With r²SCAN+rVV10, we obtain for a Ga atom (bonded to 3 C, and to O of the surface) of intact adsorbed GaEt3 on bare monoclinic HfO2(001) (coverage 0.95 per nm²) (remark: the surface is metastable, as it has a lower form) a min. Ga-C bond distance of 1.97 angstrom, a max. Ga-C bond distance of 2.13 angstrom, an adsorbate–substrate bond distance d(Ga–O) of 1.96 angstrom and a vertical distance above the highest heavy atom of the adsorbate-free surface of 1.9 angstrom.